Computed values

Formula	Symmetry	Case	Method	Remark	Result
Ag2SiS3	Cmc2_1	(110) face, terminated by 2 S over Si	r2SCAN	-	outer atoms move out from slab middle (S) 0.08 Å
Ba3SrO4	Cmmm	La_Sr defect	r2SCAN with HSE06 band edges	further charges may be stable	transition level above valence band (+1/0) 3.40 eV; transition level below conduction band (+1/0) 0.00 eV
columbite-type NiNb2O6	-	(100) face, terminated by half a layer of Ni over O, from the bulk band edges	r2SCAN+U	-	electron affinity 2.79 eV
Ag2CdSiTe2Se2	Fmm2	(113) surface, ending in Ag over Se, from the bulk band edges	HSE06	-	ionization potential 5.48 eV
monoclinic RbTaO3	-	Mo_Ta defect, site multiplicity 4, Wyckoff letter i, coordinates 0.26, 0, 0.7	r2SCAN with HSE06 band edges	-	unpaired electrons (charge +1) 0.00; unpaired electrons (charge 0) 1; unpaired electrons (charge -1) 2
RbH2PO3	P21/c	(011) surface, ending in H over H2O4	r2SCAN	-	surface energy 0.21 J/m²
kesterite Cu2ZnGeTe4	-	Gd_Cu defect, Wyckoff position 2c at (0, 0.5, 0.25), growth conditions giving the defect its lowest formation energy	r2SCAN+rVV10 with HSE06 band edges	further charges may be stable	formation energy with Fermi level in mid gap 2.18 eV
K2UO4	I4/mmm	H_i defect	r2SCAN with HSE06 band edges	-	transition level above valence band (+1/0) 2.45 eV; transition level below conduction band (+1/0) 1.47 eV
Y5Tl3	P6_3/mcm	(0001) face, terminated by half a layer of Y over Y3Tl3	r2SCAN	-	work function 3.02 eV
AlS	C2/m	-	HSE06	-	computed layer band gap 2.48 eV
La2W2Si2C	C2/m	(100) face, terminated by La over C	r2SCAN	-	work function 2.08 eV
Hf2ON2	P1	Al_Hf defect, Wyckoff 1a (0.3, 0.04, 0.75), at the chemical potential limit that most favors the defect	r2SCAN with HSE06 band edges	further charges may be stable	formation energy with Fermi level at valence band top (charge 0) 3.40 eV; formation energy with Fermi level at valence band top (charge -1) 3.83 eV